Simulation summary

one H2 molecule on suspended single-layer 1H-MoTe2 containing one Te vacancy on its upper side, fragments chemisorbed after dissociation by r2SCAN+rVV10 (remark: one such state, which may not be the lowest) => height of its centre of mass above the sheet's mid-plane 1.00 Å, lateral distance of its centre of mass from the defect's centre 0.28 Å, Bader charge of the molecule's atoms together -0.70 e, shortest distance from the molecule's H to the sheet's Mo 1.79 Å, H-H distance between the molecule's formerly bonded atoms 1.864 Å, largest displacement of an atom of the sheet 0.23 Å